Simulation summary

crystal  space group  system  functional  longitudinal speed of sound in a polycrystal [km/s]  transverse speed of sound in a polycrystal [km/s]  elastic Debye temperature [K]  observed
MgLu$_{3}$O  Pm$\bar{3}$m  -  DFT-r2SCAN  4.091  2.438  292.8  -
Ni$_{3}$PdTl$_{8}$  Pm$\bar{3}$m  -  MACE-MPA-0 (machine-learned potential)  2.449  1.205  140.4  -
Rb$_{2}$NaZnF$_{6}$  Fm$\bar{3}$m  -  DFT-PBEsol  4.155  2.268  305.4  -
Ca$_{2}$CdH$_{6}$  Fm$\bar{3}$m  -  PET-OMAD-S (machine-learned potential)  4.869  2.686  403.9  -
orthorhombic KBaRu2O6  Pmmm  -  DFT-PBEsol  6.644  3.531  512.0  -
BaY3Pd  Pm-3m  -  PET-OMAD-S (machine-learned potential)  3.842  2.133  219.2  -
TaVNbRu  Imma  -  DFT-PBEsol  5.613  2.921  392.2  -
cubic SrF$_{2}$  -  input space group Pnma, No. 62  DFT-r2SCAN  5.364  2.890  379.4  longitudinal speed of sound 5.248 km/s (fluorite, 295 K, Hill average of single-crystal constants, ultrasonic pulse), transverse speed of sound 2.84 km/s (fluorite, polycrystal), Debye temperature 378 K (cubic, single crystal)